{"formula": "hexagonal LuCuSi", "sg": "P6_3mc, hexagonal", "case": "+3% equibiaxial strain in (0001), other strain components zero", "xc": "r2SCAN+SOC", "near-Fermi-level density of states (DOS, window half-width ≈ 0.2 eV) [states/eV per atom]": 0.149, "elastic strain energy [meV/atom]": 26.07, "average of the two in-plane principal stresses (tension taken as positive) [GPa]": 7.598}
{"formula": "tetragonal Pd2PtSn", "sg": "P4/mmm, tetragonal", "case": "-3% biaxial strain parallel to (001)", "xc": "HSE06 hybrid DFT", "remark": "doubtful: the average over energy may be far from the value at the Fermi level itself, and can even change the other way", "near-Fermi-level density of states (DOS, window half-width ≈ 0.2 eV) [states/eV per atom]": 0.202}
{"formula": "RuGe2", "sg": "Pnnm", "case": "on the lattice of PtGe2", "xc": "r2SCAN+rVV10", "near-Fermi-level density of states (DOS, window half-width ≈ 0.2 eV) [states/eV per atom]": 0.083}
{"formula": "tetragonal YNiSiN", "sg": "P4/nmm, tetragonal", "xc": "GGA-PBEsol", "near-Fermi-level density of states (DOS, window half-width ≈ 0.2 eV) [states/eV per atom]": 0.361, "Voigt–Reuss–Hill shear modulus [GPa]": 81.59, "Hill Young's modulus EH [GPa]": 210.0, "stiffness matrix element C11 [GPa]": 215.2, "stiffness matrix element C12 [GPa]": 126.0, "stiffness matrix element C13 [GPa]": 121.3}